{"compound": "Sc3PS2", "space_group": "P-3m1", "method": "r2SCAN meta-GGA", "absorption cross section per unit volume of a small sphere in water from 400 to 700 nm [μm²/μm³]": 17, "absorption cross section per unit volume of a small sphere in water from 700 to 1350 nm [μm²/μm³]": 26}
{"compound": "stannous sulfide (SnS)", "space_group": "P6_3mc", "method": "r2SCAN+rVV10", "absorption cross section per unit volume of a small sphere in water from 400 to 700 nm [μm²/μm³]": 4.5, "absorption cross section per unit volume of a small sphere in water from 700 to 1350 nm [μm²/μm³]": 0.28}
{"compound": "BaCa2LaRu", "space_group": "P4/mmm", "method": "r2SCAN meta-GGA", "absorption cross section per unit volume of a small sphere in water from 400 to 700 nm [μm²/μm³]": 30, "absorption cross section per unit volume of a small sphere in water from 700 to 1350 nm [μm²/μm³]": 7.7}
{"compound": "Nb4Ir5In", "space_group": "P4/mmm", "method": "r2SCAN meta-GGA", "absorption cross section per unit volume of a small sphere in water from 400 to 700 nm [μm²/μm³]": 9.3, "absorption cross section per unit volume of a small sphere in water from 700 to 1350 nm [μm²/μm³]": 6.0}
{"compound": "rock-salt TmAs", "space_group": "Fm-3m", "method": "r2SCAN meta-GGA", "absorption cross section per unit volume of a small sphere in water from 400 to 700 nm [μm²/μm³]": 12, "absorption cross section per unit volume of a small sphere in water from 700 to 1350 nm [μm²/μm³]": 3.4}
{"compound": "Pd3Pt2Cu3", "space_group": "Immm", "method": "r2SCAN meta-GGA", "absorption cross section per unit volume of a small sphere in water from 400 to 700 nm [μm²/μm³]": 15, "absorption cross section per unit volume of a small sphere in water from 700 to 1350 nm [μm²/μm³]": 3.2}
{"compound": "YScNiRh", "space_group": "F-43m", "method": "r2SCAN meta-GGA", "absorption cross section per unit volume of a small sphere in water from 400 to 700 nm [μm²/μm³]": 21, "absorption cross section per unit volume of a small sphere in water from 700 to 1350 nm [μm²/μm³]": 8.1}
{"compound": "ScMg2Au8", "space_group": "C2/m", "method": "r2SCAN meta-GGA", "absorption cross section per unit volume of a small sphere in water from 400 to 700 nm [μm²/μm³]": 18, "absorption cross section per unit volume of a small sphere in water from 700 to 1350 nm [μm²/μm³]": 3.6}